{"compound": "Ca2LaIr", "space_group": "#62", "method": "r2SCAN", "V/N [Å³ per atom]": 30.8}
{"compound": "Zr3NbC4", "space_group": "#65", "method": "r2SCAN", "V/N [Å³ per atom]": 12.6}
{"compound": "SrTbAl3O7", "space_group": "#35", "method": "r2SCAN", "V/N [Å³ per atom]": 12.9}
{"compound": "FePd3O6", "space_group": "Cmmm", "method": "r²SCAN+U", "V/N [Å³ per atom]": 11.0}
{"compound": "Ta2Cr3Fe", "space_group": "#166", "method": "r2SCAN", "V/N [Å³ per atom]": 13.6}
{"compound": "Rb5PaO5", "space_group": "C2/c", "method": "r2SCAN", "V/N [Å³ per atom]": 23.1}
{"compound": "Y3Sc7", "space_group": "C2/m", "method": "r2SCAN", "V/N [Å³ per atom]": 27.8}
{"compound": "La5CuGa4", "space_group": "P4/mmm", "method": "r2SCAN", "V/N [Å³ per atom]": 26.3}
{"compound": "Ce5ThP6", "space_group": "#12", "method": "r2SCAN", "V/N [Å³ per atom]": 26.0}
{"compound": "Fe2Ni", "space_group": "Cmcm", "method": "r2SCAN", "V/N [Å³ per atom]": 11.6}
{"compound": "Tl3PaI2Cl6", "space_group": "#12", "method": "r²SCAN+rVV10", "V/N [Å³ per atom]": 35.8}
{"compound": "Zr4ZnSn", "space_group": "P4/mcc", "method": "r2SCAN", "V/N [Å³ per atom]": 21.6}